compound	symmetry	case	method	remark	result
MnGaSn intermetallic	I4mm	-	DFT (LDA)	not the ground state; doubtful: the gap is so narrow that the bands may be crossed or inverted	calculated lowest direct bandgap 0.255 eV
ordered V₂CS₀.₅Se₀.₅	P-6m2	-	DFT-r2SCAN	-	volume per atom 11.7 Å³/atom
BaC₂ (barium carbide)	C2/m	-	AFQMC	-	E_coh 5.769 eV/atom
ZrAg₂Ga intermetallic	I4/mmm	-	DFT-HSE06	doubtful: it includes the strain energy of another functional's geometry	formation energy from the elements -0.11 eV/atom
LiAlS₂ (lithium aluminum sulfide)	R-3m	-	DFT-HSE06	-	calculated E_gap 3.50 eV
ZnBiAsSe	R3m	-	DFT-r2SCAN	without LO-TO splitting	maximum zone-center phonon frequency (no LO-TO splitting) 230 cm⁻¹
Mg₆Te₅S	P31m	-	DFT-PBEsol	-	electron band mass 0.19 m₀
Pd3RuSi8	Pm-3m	-	DFT-PBEsol	-	volume per atom 15.4 Å³/atom
Cs₂HgPo₂	C2/m	+1.5% uniaxial strain along [001]	LDA (VWN)	-	calculated E_gap 0.67 eV
epsilon-Au₃In	-	-3% uniaxial strain along [001], other dimensions held	DFT-r2SCAN	-	mean density of states in a window of roughly ±0.2 eV centred on EF 0.302 states/eV per atom
CsK₄CuO₂Se	P4/mmm	-	DFT-r2SCAN	-	volume per atom 29.1 Å³/atom
Au₃NbSe₂Te₂	Cmm2	-	SevenNet-0 (machine-learned potential)	without LO-TO splitting	maximum zone-center phonon frequency (no LO-TO splitting) 242 cm⁻¹